According to harmonic transition-state theory on rev-vdW-DF2, the reaction (Cp)* → cyclo[CCHCHCHCH]* + H* on Al-terminated RuAl(100) precovered with 3.7 I per nm² (1.07 nm² cell) (remark: this method missed its lab check on clean surfaces' barriers) has a log10 of the forward rate constant in s⁻¹ (200 °C) of -7.7, a log10 of the forward rate constant in s⁻¹ (300 °C) of -4.1, a log10 of the forward rate constant in s⁻¹ (400 °C) of -1.6 and a log10 of the backward rate constant in s⁻¹ (300 °C, per site at unit coverages) of 0.4.
According to harmonic transition-state theory on RPBE//rev-vdW-DF2, the reaction HI* + Cl* → HCl* + I* on Ru(0001) precovered with 5.9 Cl per nm² (1.02 nm² cell) (remark: the barrier may be too low, as DFT didn't follow the whole path; DFT didn't follow the whole path) has a log10 of the forward rate constant in s⁻¹ (200 °C, per site at unit coverages) of 4.2, a log10 of the forward rate constant in s⁻¹ (300 °C, per site at unit coverages) of 5.6, a log10 of the forward rate constant in s⁻¹ (400 °C, per site at unit coverages) of 6.6 and a log10 of the backward rate constant in s⁻¹ (300 °C, per site at unit coverages) of 1.5.
At the harmonic transition-state theory on optB88-vdW//rev-vdW-DF2 level, cyclo[CH(O)CHCH2CH2CHCH]* + O* → cyclo[CH(O)CHCHCH2CHCH]* + OH* on Ir(100) (remark: the same calculation in rev-vdW-DF2 missed its lab check on barriers) shows a log10 of the forward rate constant in s⁻¹ (200 °C, per site at unit coverages) of 2.0, a log10 of the forward rate constant in s⁻¹ (300 °C, per site at unit coverages) of 3.9, a log10 of the forward rate constant in s⁻¹ (400 °C, per site at unit coverages) of 5.2 and a log10 of the backward rate constant in s⁻¹ (300 °C, per site at unit coverages) of -0.4.
According to harmonic transition-state theory on rev-vdW-DF2, the reaction Rh(cod)(Cp)* + O* → Rh(Cp)* + cyclo[CH(O)CH2CH2CHCHCH2CH2CH]* on Rh(211) precovered with 7.9 O per nm² (1.78 nm² cell, cod: 1,5-cyclooctadiene) (remark: this method missed its lab check on clean surfaces' barriers; the surface itself rearranges; the layer rearranges into a higher form than its reference, and a lower one may exist; an adsorbate's ring lies on the surface, and has nearly left its metal; the barrier may be too high, as the path starts above the reactants' lowest state; the barrier may be too low, as DFT didn't follow the whole path; DFT didn't follow the whole path; may be too fast, as any rise to the separated fragments isn't counted) has a log10 of the forward rate constant in s⁻¹ (200 °C, per site at unit coverages) of -2.7, a log10 of the forward rate constant in s⁻¹ (300 °C, per site at unit coverages) of 0.3 and a log10 of the forward rate constant in s⁻¹ (400 °C, per site at unit coverages) of 2.4.
According to harmonic transition-state theory on r2SCAN+rVV10//rev-vdW-DF2, Al(CH3)3F* → Al(CH3)3* + F* on Pt(111) (remark: the same calculation in rev-vdW-DF2 missed its lab check on barriers; a bond is so stretched that an adsorbate may be little more than its pieces) has a log10 of the forward rate constant in s⁻¹ (200 °C) of -6.1, a log10 of the forward rate constant in s⁻¹ (300 °C) of -2.8 and a log10 of the forward rate constant in s⁻¹ (400 °C) of -0.5.
At the harmonic transition-state theory on r2SCAN+rVV10//rev-vdW-DF2 level, H2O2* → 2 OH* on Cl-precovered Mo(110) (8.9 Cl/nm²) (1.12 nm² cell) (remark: the same calculation in rev-vdW-DF2 missed its lab check on clean surfaces' barriers; an adsorbed state may be short-lived; only a state on top of the layer, and a chemisorbed one may have been missed; the barrier may be too high, as the path starts above the reactants' lowest state; the layer rearranges into a higher form than its reference, and a lower one may exist; the saddle is mainly another motion than the bond's breaking) shows a log10 of the forward rate constant in s⁻¹ (200 °C) of 1.6, a log10 of the forward rate constant in s⁻¹ (300 °C) of 3.3 and a log10 of the forward rate constant in s⁻¹ (400 °C) of 4.4.
According to harmonic transition-state theory on RPBE//rev-vdW-DF2, Al(C2H5)3I* dissociating to Al(C2H5)2I* + C2H5* on Al/Cu-terminated θ-CuAl2 (101) (remark: the surface itself rearranges; the barrier may be too low, as DFT didn't follow the whole path) has a log10 of the forward rate constant in s⁻¹ (200 °C) of 5.7, a log10 of the forward rate constant in s⁻¹ (300 °C) of 6.8 and a log10 of the forward rate constant in s⁻¹ (400 °C) of 7.6.
According to harmonic transition-state theory on optB88-vdW//rev-vdW-DF2, cyclo[CCHCHCHCHCH]* → cyclo[CCCHCHCHCH]* + H* on Si/Ti-terminated Ti5Si3(0001) (remark: the same calculation in rev-vdW-DF2 missed its lab check on barriers; the program warned about an electronic state) has a log10 of the forward rate constant in s⁻¹ (200 °C) of 7.6, a log10 of the forward rate constant in s⁻¹ (300 °C) of 8.6, a log10 of the forward rate constant in s⁻¹ (400 °C) of 9.3 and a log10 of the backward rate constant in s⁻¹ (300 °C, per site at unit coverages) of -6.4.
At the harmonic transition-state theory on rev-vdW-DF2 level, the elementary step MoI4* → MoI3* + I* on the Si termination of Mo3Si(110) at 14.8 nm⁻² H precoverage (1.35 nm² cell) (remark: this method missed its lab check on clean surfaces' barriers; the layer rearranges into a higher form than its reference, and a lower one may exist; an adsorbed state may be short-lived; may be too fast, as any rise to the separated fragments isn't counted) shows a log10 of the forward rate constant in s⁻¹ (200 °C) of 6.4, a log10 of the forward rate constant in s⁻¹ (300 °C) of 7.5 and a log10 of the forward rate constant in s⁻¹ (400 °C) of 8.3.
According to harmonic transition-state theory on r2SCAN+rVV10//rev-vdW-DF2, the decomposition SiH2OCH(CH3)2* → CH3CH(CH3)O* + SiH2* on Si/Ti-terminated C54-structured TiSi2(131) (axes a < b < c) (remark: the same calculation in rev-vdW-DF2 missed its lab check on barriers) has a log10 of the forward rate constant in s⁻¹ (200 °C) of 10.2, a log10 of the forward rate constant in s⁻¹ (300 °C) of 10.7, a log10 of the forward rate constant in s⁻¹ (400 °C) of 11.0 and a log10 of the backward rate constant in s⁻¹ (300 °C, per site at unit coverages) of 7.4.
According to harmonic transition-state theory on r2SCAN+rVV10//rev-vdW-DF2, *Zr(C2H5)Br3 + *H → *ZrBr3 + *C2H6 on ZrAl3(110) (D0₂₃, Al-terminated) (remark: the same calculation in rev-vdW-DF2 missed its lab check on barriers) has a log10 of the forward rate constant in s⁻¹ (200 °C, per site at unit coverages) of 4.5, a log10 of the forward rate constant in s⁻¹ (300 °C, per site at unit coverages) of 6.1, a log10 of the forward rate constant in s⁻¹ (400 °C, per site at unit coverages) of 7.2 and a log10 of the backward rate constant in s⁻¹ (300 °C, per site at unit coverages) of 7.1.
At the harmonic transition-state theory on rev-vdW-DF2 level, the reaction Ni(CH3CH(CH2)CH3)Cl* + H* → NiCl* + CH3CH(CH3)CH3* on Al-terminated NiAl(100) (remark: this method missed its lab check on barriers) shows a log10 of the forward rate constant in s⁻¹ (200 °C, per site at unit coverages) of 2.2, a log10 of the forward rate constant in s⁻¹ (300 °C, per site at unit coverages) of 4.2, a log10 of the forward rate constant in s⁻¹ (400 °C, per site at unit coverages) of 5.6 and a log10 of the backward rate constant in s⁻¹ (300 °C, per site at unit coverages) of 7.0.
At the harmonic transition-state theory on optB88-vdW//rev-vdW-DF2 level, the dissociation of adsorbed HI into adsorbed H and I on Si-terminated CoSi2(111) (remark: the same calculation in rev-vdW-DF2 missed its lab check on barriers; probably too high; no saddle, as the path falls straight to the products) shows a log10 of the forward rate constant in s⁻¹ (200 °C) of 13.0, a log10 of the forward rate constant in s⁻¹ (300 °C) of 13.1, a log10 of the forward rate constant in s⁻¹ (400 °C) of 13.1, a log10 of the backward rate constant in s⁻¹ (300 °C, per site at unit coverages) of 2.2 and a log10 of the reaction probability per collision from the gas (300 °C) of 0.0.
At the harmonic transition-state theory on RPBE//rev-vdW-DF2 level, the reaction MoF5* + SiH3* → MoF4* + SiH3F* on tetragonal MoSi2(110) with a mixed Mo/Si termination (remark: a lower path, on which other bonds change too, may exist) shows a log10 of the forward rate constant in s⁻¹ (200 °C, per site at unit coverages) of 2.1, a log10 of the forward rate constant in s⁻¹ (300 °C, per site at unit coverages) of 3.9, a log10 of the forward rate constant in s⁻¹ (400 °C, per site at unit coverages) of 5.2 and a log10 of the backward rate constant in s⁻¹ (300 °C, per site at unit coverages) of -5.3.
At the harmonic transition-state theory on optB88-vdW//rev-vdW-DF2 level, the reaction H2* → 2 H* on Al-terminated Al3Ta(110) precovered with 3.6 N(CH3)2 per nm² (1.4 nm² cell) (remark: the same calculation in rev-vdW-DF2 missed its lab check on clean surfaces' barriers; the saddle is mainly another motion than the bond's breaking) shows a log10 of the forward rate constant in s⁻¹ (200 °C) of 0.7, a log10 of the forward rate constant in s⁻¹ (300 °C) of 2.5, a log10 of the forward rate constant in s⁻¹ (400 °C) of 3.7, a log10 of the backward rate constant in s⁻¹ (300 °C, per site at unit coverages) of 0.7 and a log10 of the reaction probability per collision from the gas (300 °C, if the layer doesn't block it) of -9.1.
At the harmonic transition-state theory on optB88-vdW//rev-vdW-DF2 level, CH3CH(CH3)NCHCH* → CH3CH(CH3)N* + C2H2* on Al-terminated Ni2Al3(10-11) (remark: the same calculation in rev-vdW-DF2 missed its lab check on barriers) shows a log10 of the forward rate constant in s⁻¹ (200 °C) of 0.3, a log10 of the forward rate constant in s⁻¹ (300 °C) of 2.5, a log10 of the forward rate constant in s⁻¹ (400 °C) of 4.1 and a log10 of the backward rate constant in s⁻¹ (300 °C, per site at unit coverages) of -3.6.